We ran r2SCAN+U on Sr3CaFe4O12 [Amm2] and found that its resistivity × MFP, worst axis is 32.8 ×10⁻¹⁶ Ω m² and its spin polarization of the current is 100 %.
When CeMnGe [P4/nmm] is calculated with DFT-r2SCAN, the resistivity × MFP, worst axis is 117 ×10⁻¹⁶ Ω m².
When NdGa [Cmcm] is calculated with DFT-r2SCAN, the resistivity × MFP, worst axis is 26.0 ×10⁻¹⁶ Ω m² and the spin polarization of the current is 19 %.
We ran DFT-r2SCAN on Ba2ZnGe2 [C2/m] and found that its resistivity × MFP, worst axis is 597 ×10⁻¹⁶ Ω m².
We ran DFT-r2SCAN on monoclinic Fe3 Ni6 Zn1 [P2₁/m] and found that its resistivity × MFP, worst axis is 14.1 ×10⁻¹⁶ Ω m² and its spin polarization of the current is 80 %.
When Nb3Mn8Ir [P3m1] is calculated with DFT-r2SCAN, the resistivity × MFP, worst axis is 61.5 ×10⁻¹⁶ Ω m².
We ran DFT-r2SCAN on orthorhombic Ag1 Au3 Sn2 [Cmcm] and found that its resistivity × MFP, worst axis is 16.7 ×10⁻¹⁶ Ω m².
We ran DFT-r2SCAN on Mn2RhIr [I4/mmm] and found that its resistivity × MFP, worst axis is 14.9 ×10⁻¹⁶ Ω m².